First-principles data

trigonal Cd3MgZn2O6 (space group P31m, no. 157) by PBEsol -> formation enthalpy -1.40 eV atom⁻¹
SrCa2MgGe2 (space group Pmn21) by vdW-DF-cx (remark: doubtful: it includes the strain energy of another functional's geometry) -> formation enthalpy -0.53 eV atom⁻¹
Pd4Pt2Si3 (space group Amm2) by PBE (remark: doubtful: it includes the strain energy of another functional's geometry) -> formation enthalpy -0.69 eV atom⁻¹
trigonal Mn2MgF6 (space group P-3m1, no. 164) by PBE (remark: not the ground state) -> formation enthalpy -2.65 eV atom⁻¹
monoclinic Cd6SSe2Te3 (space group Cm, no. 8) by PBE -> formation enthalpy -0.51 eV atom⁻¹
orthorhombic Hg3SeTe2 (space group Imm2, no. 44) by PET-OMat-S (machine-learned potential) -> formation enthalpy -0.17 eV atom⁻¹
Zr3Co3GeSi2 (space group P-6) by PBE (remark: doubtful: it includes the strain energy of another functional's geometry) -> formation enthalpy -0.70 eV atom⁻¹
SrMo2Cr2O9 (space group I4/mmm) by PBE+U -> formation enthalpy -2.25 eV atom⁻¹
wurtzite BeSe (space group P63mc) by PBE+D3 -> formation enthalpy -0.71 eV atom⁻¹
cubic Hg4Te3Se (space group P-43m, no. 215) by r2SCAN -> formation enthalpy -0.20 eV atom⁻¹
hexagonal W4Mo3N7 (space group P-6m2, no. 187), ordering with P-6m2 symmetry, 7% of pairs unlike by PBE (remark: doubtful: it includes the strain energy of another functional's geometry) -> formation enthalpy -0.19 eV atom⁻¹
tetragonal Ti6MgAlC2 (space group P4/mmm, no. 123) by PW91 (remark: doubtful: it includes the strain energy of another functional's geometry) -> formation enthalpy -0.51 eV atom⁻¹
monoclinic BaCoCu9Si4 (space group C2/m, no. 12) by PBE -> formation enthalpy -0.16 eV atom⁻¹
monoclinic FePtNi2 (space group P2/m, no. 10) by SevenNet-0 (machine-learned potential) -> formation enthalpy -0.04 eV atom⁻¹
ThVB4 (space group Cmmm) by PET-MAD-S 1.6 (machine-learned potential) -> formation enthalpy -0.72 eV atom⁻¹
trigonal Hf2TiS6 (space group P-3m1, no. 164) by vdW-DF-cx -> formation enthalpy -1.73 eV atom⁻¹